Simulation summary

## Cl atom transfer from adsorbed SiHCl$_2$ to the Si-terminated TaSi$_2$(10-12) surface, leaving SiHCl*
harmonic transition-state theory on r²SCAN+rVV10//rev-vdW-DF2 results
remark: the same calculation in rev-vdW-DF2 missed its lab check on barriers
log10(k$_1$/s⁻¹), forward step, T = 200 °C: 9.4
log10(k$_1$/s⁻¹), forward step, T = 300 °C: 10.0
log10(k$_1$/s⁻¹), forward step, T = 400 °C: 10.3
log10 of the backward rate constant in site⁻¹ s⁻¹ at 300 °C and unit coverages: 4.8